O8 Pb1 Si2 Sn1 (space group C2/m, No. 12)
functional: r2SCAN meta-GGA
average electron effective mass: 0.27 m_0

SnPb2SiO8 (space group Immm)
functional: r2SCAN meta-GGA
average electron effective mass: 0.15 m_0

Al2 S2 Se1 (space group Cc, No. 9)
functional: r2SCAN+SOC
remark: doubtful
average electron effective mass: 0.54 m_0

Ag2 F5 O1 Sb1 (space group Imm2, No. 44)
functional: SG4
average electron effective mass: 0.54 m_0

CdBeZn2S4 (space group P3m1)
functional: DFT-LDA
average electron effective mass: 0.20 m_0

HfGeO4 (space group Cmmm)
functional: rSCAN
average electron effective mass: 0.37 m_0

AsSeBr (space group R3m)
functional: rev-vdW-DF2
average electron effective mass: 0.34 m_0

Cu4 Nb1 O12 Ta3 (space group C2, No. 5)
functional: r2SCAN meta-GGA
remark: doubtful
average electron effective mass: 1.93 m_0

F6 Ga1 Ta1 (space group Fm-3m, No. 225)
functional: HSE06 hybrid DFT
average electron effective mass: 2.74 m_0

Cl6 Ge1 K2 Mg1 (space group R-3, No. 148)
functional: r2SCAN meta-GGA
remark: doubtful
average electron effective mass: 0.56 m_0

Al1 Hg1 I1 S1 (space group P3m1, No. 156)
functional: WC
average electron effective mass: 0.26 m_0

Al2 Ge1 S1 (space group I-42d, No. 122)
functional: TASK
average electron effective mass: 0.31 m_0

Mg5 S3 Se2 (space group I-4m2, No. 119)
functional: DFT (PBEsol)
average electron effective mass: 0.22 m_0

Ag2 B1 Ga1 Se4 (space group I-4, No. 82)
functional: r2SCAN meta-GGA
average electron effective mass: 0.13 m_0

Ba1 O6 S1 Se1 (space group R3, No. 146)
functional: rVV10
average electron effective mass: 1.59 m_0

Mg5STe4 (space group I-4m2)
functional: DFT (PBEsol)
average electron effective mass: 0.20 m_0